Relaxed structures from a DFT study of interstitial O at the As core of the Frank partial of vacancy type in GaAs (F-43m)

They can include metastable forms and reference structures, such as a clean host or a free molecule. Learned potentials proposed many of the starting structures, and made any amorphous part.

The defect in the dipole's cell (As308Ga308O, charge -2), relaxed in r2SCAN:
617
Lattice="21.3215 -21.2769 -1.8854 20.0624 21.2769 1.9412 0 0 16.0337" pbc="T T T"
As 23.973 -11.875 0.048
Ga 26.289 -11.031 0.03
As 26.291 -8.574 0.033
Ga 28.538 -7.605 0.01
As 33.069 -7.442 0.035
Ga 7.865 -6.642 0.049
As 28.511 -5.198 0.023
As 14.821 -4.941 0.045
Ga 24.003 -4.54 0.041
As 7.921 -4.195 0.044
Ga 30.555 -3.874 0.035
Ga 3.369 -2.964 0.026
As 24.098 -2.106 0.041
Ga 29.538 -1.694 0.035
Ga 26.359 -1.22 0.023
As 3.518 -0.477 0.018
As 37.709 -0.355 0.047
Ga 8.493 -0.129 0.025
As 19.11 -18.345 0.088
Ga 21.501 -17.585 0.09
As 21.589 -15.12 0.069
Ga 23.949 -14.342 0.057
Ga 16.949 -14.099 0.075
As 17.003 -11.635 0.068
Ga 19.348 -10.946 0.063
Ga 12.429 -10.386 0.057
As 19.378 -8.497 0.061
As 12.436 -7.936 0.055
Ga 21.698 -7.751 0.052
Ga 14.801 -7.37 0.051
Ga 35.275 -6.257 0.053
As 21.705 -5.306 0.053
Ga 17.165 -4.319 0.058
As 35.28 -3.731 0.051
Ga 10.295 -3.618 0.109
Ga 37.641 -2.851 0.055
As 17.206 -1.901 0.058
Ga 19.524 -1.173 0.051
Ga 12.565 -0.639 0.239
Ga 14.95 2.113 0.233
As 10.367 -1.365 0.885
As 12.609 1.759 0.851
Ga 9.474 7.606 1.814
As 7.354 6.231 1.948
As 14.101 7.664 1.928
As 9.529 10.061 1.885
Ga 11.688 11.347 1.916
Ga 27.457 -14.266 2.049
As 27.471 -11.767 2.048
Ga 29.685 -10.604 2.028
As 29.758 -8.142 2.037
Ga 25.149 -7.76 2.04
Ga 31.892 -6.774 2.044
As 25.15 -5.309 2.041
Ga 27.408 -4.38 2.027
As 31.886 -4.265 2.042
As 4.493 -3.854 2.036
Ga 6.879 -3.174 2.037
Ga 34.054 -2.932 2.047
As 27.728 -1.949 2.029
Ga 22.976 -1.246 2.043
As 7.047 -0.67 2.035
As 34.063 -0.305 2.039
Ga 4.762 0.291 2.046
Ga 38.96 0.451 2.045
Ga 31.873 0.995 2.029
As 22.984 1.181 2.047
Ga 25.29 1.955 2.033
As 4.955 2.806 2.017
As 32.157 3.476 2.02
Ga 34.543 4.03 2.022
As 25.3 4.361 2.023
As 18.542 4.523 2.046
Ga 27.645 4.929 2.02
Ga 20.825 5.302 2.028
As 34.655 6.515 2.01
As 27.727 7.36 2.004
As 20.846 7.741 1.993
Ga 30.106 7.867 2.006
Ga 23.158 8.478 1.997
Ga 16.343 8.588 1.965
As 30.126 10.32 1.997
As 23.186 10.918 1.982
As 16.311 11.031 1.951
Ga 25.526 11.6 1.989
Ga 18.615 11.868 1.965
As 25.561 14.04 1.981
As 18.639 14.324 1.955
Ga 20.982 15.104 1.964
As 21.051 17.563 1.956
As 22.673 -18.41 2.105
Ga 17.94 -17.492 2.091
As 25.12 -15.147 2.07
As 18.066 -15.013 2.077
Ga 20.429 -14.279 2.074
As 20.482 -11.815 2.065
As 13.547 -11.334 2.058
Ga 22.818 -11.044 2.054
Ga 15.897 -10.709 2.069
As 22.842 -8.585 2.051
As 15.918 -8.261 2.066
As 8.974 -7.585 2.055
Ga 18.262 -7.615 2.063
Ga 11.352 -7.051 2.097
As 18.283 -5.179 2.063
As 11.37 -4.631 2.108
Ga 20.595 -4.45 2.056
Ga 13.739 -4.119 2.083
As 20.668 -2.013 2.052
As 13.795 -1.725 2.106
Ga 16.132 -1.095 2.107
As 16.266 1.305 2.102
Ga 18.518 2.092 2.071
Ga 7.347 3.65 2.101
Ga 14.006 5.265 2.129
As 11.587 4.771 2.515
As 12.746 1.491 3.366
As 10.864 6.896 3.668
Ga 12.905 8.289 3.909
As 12.895 10.722 3.925
As 15.15 14.254 3.944
As 17.505 17.6 3.948
As 19.978 20.876 3.937
Ga 28.51 -7.571 4.033
As 33.074 -7.463 4.043
As 28.494 -5.173 4.041
Ga 24.006 -4.539 4.045
Ga 30.551 -3.871 4.044
As 35.278 -3.735 4.049
Ga 3.35 -2.969 4.029
As 24.1 -2.107 4.046
Ga 29.536 -1.692 4.019
Ga 26.362 -1.224 4.04
As 3.456 -0.482 4.019
As 37.706 -0.354 4.046
Ga 1.14 0.392 4.007
As 30.534 0.501 4.039
Ga 35.359 0.514 4.032
As 26.397 1.155 4.046
Ga 15.032 2.103 4.028
As 8.563 2.575 4.04
As 35.619 3.044 4.029
Ga 3.748 3.646 3.999
As 28.737 4.118 4.043
As 21.915 4.452 4.04
Ga 31.125 4.481 4.037
Ga 24.219 5.192 4.045
Ga 17.433 5.342 4.049
As 31.214 6.936 4.016
Ga 33.577 7.486 4.013
As 24.271 7.619 4.002
As 17.441 7.778 3.989
Ga 26.611 8.273 3.988
Ga 19.735 8.583 3.999
As 26.641 10.701 3.987
As 19.747 11.031 3.976
Ga 29.015 11.246 4.001
Ga 15.134 11.776 3.953
Ga 22.073 11.792 3.983
As 22.115 14.245 3.974
Ga 24.469 14.958 3.984
Ga 17.469 15.131 3.956
Ga 19.878 18.398 3.955
As 19.102 -18.345 4.102
Ga 21.491 -17.583 4.108
As 21.581 -15.118 4.084
Ga 23.939 -14.34 4.075
Ga 16.947 -14.107 4.079
As 23.96 -11.873 4.064
As 17.004 -11.643 4.069
Ga 26.272 -11.027 4.051
Ga 19.348 -10.949 4.068
Ga 12.452 -10.428 4.073
As 26.278 -8.568 4.05
As 19.38 -8.5 4.063
As 12.475 -7.996 4.074
Ga 21.701 -7.754 4.056
Ga 14.824 -7.375 4.092
Ga 7.872 -6.641 4.053
Ga 35.274 -6.262 4.058
As 21.709 -5.308 4.055
As 14.852 -4.944 4.106
Ga 17.194 -4.331 4.086
As 7.912 -4.176 4.053
Ga 10.292 -3.667 4.135
Ga 37.637 -2.851 4.061
As 17.275 -1.913 4.096
Ga 19.573 -1.169 4.072
Ga 12.705 -0.804 4.112
Ga 8.236 0.045 4.097
As 19.563 1.263 4.1
Ga 21.857 2.018 4.055
As 15.177 4.501 4.089
Ga 11.038 3.091 4.218
As 10.352 -1.254 4.78
Ga 28.612 1.829 4.8
Ga 9.569 7.323 5.792
As 9.6 9.88 5.836
As 7.356 6.139 5.896
As 13.999 7.527 5.941
Ga 11.685 11.314 5.927
Ga 27.503 -14.316 6.043
As 27.49 -11.801 6.034
Ga 29.717 -10.662 5.958
As 29.773 -8.182 6.005
Ga 31.89 -6.778 6.039
Ga 27.401 -4.367 6.047
As 31.888 -4.264 6.047
As 4.478 -3.853 6.039
As 27.739 -1.94 6.046
As 34.127 -0.335 6.048
Ga 4.669 0.318 6.027
Ga 31.935 0.874 6.039
Ga 25.222 1.915 6.042
As 4.955 2.809 5.997
As 32.154 3.411 6.029
Ga 7.392 3.571 6.016
Ga 34.529 4.019 6.03
As 25.344 4.343 6.03
Ga 27.672 5.061 6.026
Ga 20.805 5.29 6.045
As 34.653 6.504 6.018
As 27.712 7.455 6.013
As 20.858 7.732 6
Ga 30.108 7.881 6.016
Ga 16.251 8.515 5.982
Ga 23.169 8.48 6.004
As 30.138 10.327 6.007
As 23.19 10.92 5.99
As 16.283 10.98 5.963
Ga 25.535 11.584 5.997
Ga 18.591 11.842 5.976
As 25.569 14.033 5.989
As 18.625 14.304 5.965
Ga 20.968 15.092 5.973
As 21.036 17.554 5.965
As 22.69 -18.409 6.11
Ga 17.934 -17.49 6.102
As 25.14 -15.149 6.07
As 18.06 -15.01 6.09
Ga 20.421 -14.275 6.086
As 20.475 -11.811 6.077
As 13.554 -11.353 6.081
Ga 22.809 -11.039 6.067
Ga 15.907 -10.737 6.079
As 22.836 -8.579 6.065
As 15.939 -8.297 6.078
Ga 25.14 -7.748 6.051
As 8.981 -7.579 6.061
Ga 18.277 -7.633 6.076
Ga 11.369 -7.095 6.075
As 25.144 -5.299 6.054
As 18.305 -5.201 6.08
As 11.41 -4.672 6.075
Ga 20.61 -4.462 6.068
Ga 13.741 -4.006 6.102
Ga 6.857 -3.176 6.059
Ga 34.07 -2.948 6.055
As 20.686 -2.029 6.073
Ga 22.985 -1.258 6.059
Ga 16.183 -1.039 6.094
As 6.931 -0.647 6.073
Ga 38.942 0.451 6.059
As 22.947 1.169 6.054
As 16.045 1.367 6.142
Ga 18.377 2.103 6.086
As 18.508 4.532 6.074
Ga 13.895 5.073 6.07
As 13.832 -1.558 6.153
As 12.108 3.434 6.361
Ga 28.612 1.829 7.273
As 10.377 -1.216 7.359
As 10.715 6.846 7.846
Ga 12.827 8.197 7.936
As 12.874 10.663 7.935
Ga 26.283 -11.026 8.034
As 26.286 -8.569 8.044
Ga 28.533 -7.603 8.02
As 33.069 -7.452 8.049
As 28.507 -5.196 8.037
Ga 10.301 -3.638 8.002
Ga 3.351 -2.963 8.041
Ga 29.537 -1.694 8.05
Ga 26.36 -1.22 8.046
As 3.457 -0.477 8.038
Ga 8.317 0.141 7.995
Ga 1.141 0.393 8.021
As 30.533 0.501 8.038
As 26.399 1.159 8.037
As 8.591 2.792 8.048
As 35.615 3.044 8.039
Ga 3.776 3.648 8.003
As 28.736 4.121 8.014
As 21.925 4.45 8.042
Ga 31.125 4.478 8.019
Ga 24.226 5.192 8.017
As 31.215 6.932 8.017
Ga 33.581 7.472 8.025
As 24.272 7.621 8.014
As 17.448 7.778 7.983
Ga 26.612 8.274 8.033
Ga 19.741 8.582 7.993
As 26.644 10.704 8.012
As 19.75 11.03 7.981
Ga 29.019 11.247 8.009
Ga 15.109 11.755 7.957
Ga 22.075 11.792 7.99
As 15.139 14.242 7.952
As 22.114 14.245 7.98
Ga 24.468 14.957 7.985
Ga 17.46 15.124 7.964
As 17.496 17.596 7.955
Ga 19.869 18.397 7.964
As 19.96 20.876 7.956
As 19.106 -18.345 8.106
Ga 21.496 -17.585 8.108
As 21.586 -15.119 8.087
Ga 23.946 -14.342 8.074
Ga 16.949 -14.102 8.096
As 23.969 -11.875 8.064
As 17.005 -11.639 8.093
Ga 19.349 -10.948 8.085
Ga 12.442 -10.428 8.084
As 19.381 -8.499 8.087
As 12.467 -7.99 8.084
Ga 21.7 -7.751 8.074
Ga 14.823 -7.392 8.071
Ga 7.877 -6.636 8.062
Ga 35.273 -6.261 8.068
As 21.707 -5.307 8.078
As 14.858 -4.965 8.07
Ga 24.004 -4.538 8.063
Ga 17.196 -4.331 8.08
As 7.924 -4.171 8.055
Ga 30.552 -3.874 8.05
As 35.278 -3.734 8.067
Ga 37.637 -2.852 8.073
As 24.1 -2.105 8.068
As 17.27 -1.913 8.092
Ga 19.571 -1.175 8.08
As 37.705 -0.356 8.071
Ga 35.359 0.514 8.064
As 19.568 1.257 8.056
Ga 21.86 2.016 8.057
As 15.106 4.517 8.118
Ga 17.38 5.345 8.081
Ga 12.678 -0.615 8.159
Ga 14.937 2.11 8.248
Ga 10.738 4.312 8.165
As 12.593 1.732 8.934
Ga 9.477 7.565 9.797
As 14.094 7.657 9.941
As 9.535 10.029 9.89
Ga 11.686 11.334 9.928
Ga 27.455 -14.255 10.025
As 27.468 -11.759 10.043
Ga 29.684 -10.603 10.02
As 29.757 -8.142 10.043
As 11.357 -4.583 10.046
Ga 27.408 -4.38 10.045
As 4.498 -3.843 10.042
Ga 6.886 -3.155 10.05
As 7.057 -0.639 10.025
Ga 4.761 0.305 10.011
Ga 31.873 0.994 10.048
As 4.966 2.811 10.019
As 32.157 3.474 10.039
Ga 7.394 3.583 10.042
Ga 34.543 4.028 10.044
As 25.3 4.36 10.041
Ga 27.645 4.926 10.037
Ga 20.823 5.303 10.043
As 7.364 6.181 9.95
As 34.656 6.51 10.037
As 27.726 7.356 10.021
As 20.848 7.743 10.01
Ga 30.105 7.861 10.023
Ga 23.161 8.481 10.013
Ga 16.337 8.582 9.98
As 30.13 10.312 10.014
As 23.191 10.923 9.998
As 16.308 11.026 9.966
Ga 25.532 11.606 10.004
Ga 18.612 11.865 9.981
As 25.57 14.05 9.993
As 18.636 14.32 9.971
Ga 20.977 15.101 9.981
As 21.039 17.56 9.971
As 22.683 -18.411 10.117
Ga 17.942 -17.493 10.111
As 25.124 -15.151 10.081
As 18.067 -15.014 10.098
Ga 20.43 -14.28 10.094
As 20.484 -11.816 10.086
As 13.548 -11.334 10.096
Ga 22.819 -11.044 10.072
Ga 15.899 -10.709 10.094
As 22.843 -8.586 10.072
As 15.919 -8.261 10.099
Ga 25.15 -7.76 10.056
As 8.974 -7.581 10.066
Ga 18.264 -7.615 10.089
Ga 11.343 -7.018 10.053
Ga 31.891 -6.775 10.054
As 25.151 -5.31 10.061
As 18.285 -5.179 10.098
Ga 20.597 -4.45 10.083
As 31.885 -4.265 10.056
Ga 13.737 -4.113 10.071
Ga 34.054 -2.932 10.064
As 20.67 -2.013 10.095
As 27.729 -1.949 10.05
As 13.781 -1.719 10.083
Ga 22.977 -1.247 10.074
Ga 16.122 -1.089 10.088
As 34.063 -0.305 10.059
Ga 38.959 0.451 10.072
As 22.984 1.179 10.065
As 16.26 1.311 10.114
Ga 25.29 1.954 10.051
Ga 18.516 2.094 10.081
As 18.539 4.525 10.062
Ga 13.991 5.261 10.145
As 11.572 4.737 10.559
As 10.318 -1.253 11.298
As 12.768 1.5 11.44
As 10.856 6.889 11.677
Ga 12.904 8.281 11.926
As 12.893 10.716 11.94
Ga 28.514 -7.573 12.044
Ga 10.251 -3.55 12.027
Ga 3.369 -2.964 12.047
Ga 29.537 -1.693 12.036
Ga 12.569 -0.831 12.047
As 3.524 -0.479 12.038
Ga 1.185 0.388 12.028
Ga 3.757 3.637 12.006
As 31.214 6.936 12.034
Ga 33.577 7.485 12.041
As 24.272 7.62 12.018
As 17.444 7.784 12.004
Ga 26.611 8.274 12.004
Ga 19.737 8.588 12.015
As 26.642 10.704 12.002
As 19.75 11.035 11.992
Ga 29.017 11.248 12.012
Ga 15.132 11.773 11.969
Ga 22.077 11.797 12
As 15.149 14.252 11.96
As 22.12 14.251 11.988
Ga 24.475 14.966 11.997
Ga 17.468 15.13 11.973
As 17.504 17.599 11.965
Ga 19.878 18.398 11.975
As 19.978 20.876 11.973
As 19.112 -18.345 12.119
Ga 21.504 -17.588 12.123
As 21.587 -15.122 12.101
Ga 23.945 -14.343 12.087
Ga 16.948 -14.105 12.099
As 23.965 -11.876 12.079
As 17.004 -11.641 12.092
Ga 26.276 -11.029 12.058
Ga 19.349 -10.948 12.089
Ga 12.436 -10.375 12.089
As 26.282 -8.57 12.063
As 19.38 -8.499 12.088
As 12.441 -7.925 12.083
Ga 21.701 -7.754 12.077
As 33.073 -7.455 12.057
Ga 14.802 -7.35 12.107
Ga 7.865 -6.642 12.066
Ga 35.276 -6.259 12.073
As 21.709 -5.309 12.08
As 28.498 -5.175 12.056
As 14.813 -4.915 12.127
Ga 24.007 -4.543 12.068
Ga 17.162 -4.316 12.103
As 7.903 -4.19 12.057
Ga 30.553 -3.871 12.06
As 35.28 -3.732 12.065
Ga 37.64 -2.85 12.079
As 24.1 -2.109 12.073
As 17.206 -1.896 12.122
Ga 19.524 -1.167 12.095
Ga 26.362 -1.226 12.063
As 37.708 -0.354 12.07
Ga 8.365 0.017 12.07
As 30.532 0.502 12.057
Ga 35.361 0.514 12.054
As 26.396 1.154 12.064
As 19.555 1.264 12.113
Ga 21.851 2.016 12.07
Ga 15.048 2.121 12.053
As 8.566 2.575 12.054
As 35.62 3.043 12.05
As 28.737 4.118 12.061
As 15.176 4.516 12.105
As 21.912 4.451 12.055
Ga 31.124 4.481 12.055
Ga 24.217 5.191 12.061
Ga 17.433 5.35 12.065
Ga 11.034 3.087 12.289
Ga 28.61 1.829 12.818
Ga 9.559 7.366 13.782
As 9.593 9.91 13.841
Ga 7.351 3.67 13.929
As 7.339 6.209 13.89
Ga 11.687 11.326 13.938
Ga 29.718 -10.651 13.975
As 29.773 -8.173 14.022
Ga 4.801 0.286 14.047
As 4.969 2.801 14.005
As 32.155 3.412 14.047
As 25.342 4.343 14.046
Ga 27.671 5.064 14.043
As 34.653 6.506 14.043
As 14.006 7.532 13.959
As 27.712 7.459 14.029
As 20.857 7.732 14.016
Ga 30.109 7.888 14.032
Ga 16.256 8.52 13.998
Ga 23.167 8.479 14.02
As 30.135 10.336 14.023
As 23.188 10.918 14.006
As 16.286 10.985 13.979
Ga 25.533 11.584 14.012
Ga 18.594 11.846 13.992
As 25.564 14.03 14.001
As 18.63 14.309 13.98
Ga 20.975 15.097 13.989
As 21.049 17.559 13.979
As 22.703 -18.411 14.128
Ga 17.939 -17.49 14.118
As 25.145 -15.152 14.086
As 18.064 -15.011 14.106
Ga 20.426 -14.277 14.101
Ga 27.494 -14.289 14.06
As 20.48 -11.813 14.094
As 27.49 -11.785 14.052
As 13.542 -11.323 14.091
Ga 22.815 -11.041 14.083
Ga 15.898 -10.722 14.095
As 22.841 -8.582 14.082
As 15.922 -8.28 14.092
Ga 25.147 -7.755 14.069
As 8.97 -7.569 14.077
Ga 18.263 -7.623 14.091
Ga 11.331 -6.971 14.082
Ga 31.892 -6.773 14.056
As 25.149 -5.305 14.072
As 18.283 -5.19 14.094
As 11.321 -4.523 14.073
Ga 20.594 -4.459 14.083
Ga 27.406 -4.371 14.064
As 31.889 -4.261 14.064
Ga 13.674 -3.961 14.119
As 4.489 -3.858 14.057
Ga 6.877 -3.203 14.067
Ga 34.071 -2.947 14.072
As 20.659 -2.025 14.087
As 27.743 -1.944 14.064
Ga 22.966 -1.257 14.074
Ga 16.038 -1.032 14.109
As 7.086 -0.711 14.074
As 34.125 -0.335 14.066
Ga 38.961 0.451 14.076
Ga 31.933 0.874 14.057
As 22.941 1.169 14.07
Ga 25.218 1.915 14.058
Ga 18.373 2.099 14.102
Ga 34.529 4.021 14.051
As 18.505 4.53 14.089
Ga 13.905 5.077 14.098
Ga 20.802 5.288 14.06
As 13.647 -1.515 14.167
As 16.042 1.374 14.162
As 12.095 3.474 14.433
Ga 28.611 1.831 15.291
As 10.709 6.989 15.858
Ga 1.184 0.389 16.033
O 9.147 1.597 15.967
As 8.577 3.258 16.047
Ga 3.789 3.642 16.015
As 28.735 4.124 16.03
Ga 31.124 4.482 16.035
Ga 24.224 5.193 16.033
As 31.213 6.938 16.034
Ga 33.574 7.493 16.039
As 24.272 7.622 16.03
As 17.453 7.785 16
Ga 12.861 8.244 15.953
Ga 26.612 8.278 16.05
Ga 19.744 8.586 16.01
As 12.881 10.695 15.952
As 26.644 10.708 16.028
As 19.751 11.033 15.998
Ga 29.019 11.258 16.026
Ga 15.119 11.77 15.974
Ga 22.075 11.793 16.007
As 22.116 14.245 15.996
As 15.145 14.253 15.969
Ga 24.47 14.955 16.003
Ga 17.467 15.131 15.98
As 17.506 17.601 15.972
Ga 19.883 18.399 15.981
As 19.988 20.877 15.972
As 30.531 0.502 16.055
Ga 35.361 0.514 16.078
As 26.397 1.159 16.052
As 19.562 1.258 16.074
Ga 21.856 2.015 16.074
As 35.619 3.043 16.055
As 21.922 4.45 16.058
As 15.126 4.522 16.141
Ga 10.752 4.551 16.149
Ga 17.39 5.353 16.099
